Calculated properties

Calculations on CdHgSeTe [Pmm2] with PBEsol (remark: without LO-TO splitting) yield a highest phonon wavenumber at q = 0 (without LO–TO splitting) of 171 cm⁻¹.
Calculations on Au₅Mn [Cmmm, no. 65] with PBEsol (remark: without LO-TO splitting) yield a highest phonon wavenumber at q = 0 (without LO–TO splitting) of 174 cm⁻¹.